{"compound": "CdI2-type nickel(IV) oxide", "method": "vdW-DF", "formation enthalpy [eV/atom]": -0.83}
{"compound": "monoclinic Fe6Co4NiPt", "space_group": "#12", "method": "BLYP", "remark": "doubtful: it includes the strain energy of another functional's geometry", "ΔE_mix vs. Cmmm Fe3Co2Ni and Cmmm Fe3Co2Pt [meV/atom]": 5.524}
{"compound": "tetragonal ordered Ga0.5Al0.5P", "space_group": "#115", "system": "Zn_Ga center, 1 out of 8", "method": "DFT (LDA)", "remark": "doubtful: it includes the strain energy of another functional's geometry", "substitution energy E_sub [eV]": 0.98}
{"compound": "rhombohedral InBP2", "space_group": "#160", "system": "(11-20) face, 3.6 Å thick film", "method": "DFT-PBE", "ionization energy [eV]": 5.27}
{"compound": "monoclinic ordered Si1.5Ge1.5N4", "space_group": "#6", "system": "Bi_Ge center (site 1 of 3), 1 out of 6", "method": "DFT-PBEsol", "remark": "doubtful", "total spin magnetic moment of the cell [μB]": 0.499, "largest single-site spin moment (m_max) [μB]": 0.093}
{"compound": "beta-trisilicon tetranitride", "system": "(0001) face, 4.4 Å thick film", "method": "PBE+D3(BJ)", "electron affinity (EA) [eV]": 4.68, "measured": "Si3N4 (amorphous): electron affinity = 2.1 eV"}
{"compound": "TaWMoP3", "space_group": "P3m1", "system": "neutral P vacancy (next to 3 Mo and 3 Ta), 24-atom cell, from the pure elements", "method": "DFT-PBEsol", "remark": "doubtful", "defect formation enthalpy ΔHf [eV]": 3.72}
{"compound": "NbWSe4", "space_group": "P-6m2", "system": "neutral H interstitial, 24-atom cell", "method": "DFT (LDA)", "electronic density of states near the Fermi level (within about 0.4 eV) [states/eV per atom]": 0.307}
{"compound": "rhombohedral GaInO3", "space_group": "#161", "system": "(11-20) face, 7.9 Å thick film", "method": "DFT-PBEsol", "electron affinity (EA) [eV]": 5.54}
{"compound": "orthorhombic ordered CuIn0.5Ga0.5O2", "space_group": "#51", "method": "r²SCAN0", "calculated maximum gap around the Fermi energy [eV]": 2.895, "calculated energy of the lowest unoccupied state relative to the highest occupied state [eV]": 2.895}
{"compound": "monoclinic NbW3Ti2C6", "space_group": "#12", "system": "(0 1 0) face, 13.8 Å thick film", "method": "DFT-PBEsol", "work function φ [eV]": 4.39}
{"compound": "orthorhombic ZrTaSiGe", "space_group": "#47", "method": "DFT-PBE", "lattice constant a [Å]": 3.833, "lattice parameter b [Å]": 3.769, "length of lattice vector c [Å]": 4.866, "crystallographic density Dx [g/cm³]": 8.807, "average nearest-neighbor distance ⟨dNN⟩ [Å]": 2.688, "avg. distance from Zr to its 4 NNs [Å]": 2.688}
{"compound": "2H-molybdenum(IV) telluride", "space_group": "#194", "system": "neutral Te_i center, 24-atom supercell", "method": "rev-vdW-DF2", "maximum atomic displacement in the host lattice [Å]": 0.416}
{"compound": "WC-type tungsten mononitride", "system": "(11-20) face, 10.0 Å thick film", "method": "DFT-PBEsol", "work function φ [eV]": 4.53, "measured": "WN (phase not stated): work function = 5 eV"}
{"compound": "orthorhombic ordered Hf0.5Ti1.5N", "space_group": "#38", "method": "PET-OMAD-S (machine-learned potential)", "remark": "without LO-TO splitting", "highest-frequency Γ mode without LO–TO splitting [1/cm]": 618}
{"compound": "monoclinic In2V2O3S3", "space_group": "#5", "method": "DFT (r2SCAN)", "remark": "doubtful: it includes the strain energy of another functional's geometry", "formation enthalpy [eV/atom]": -1.49}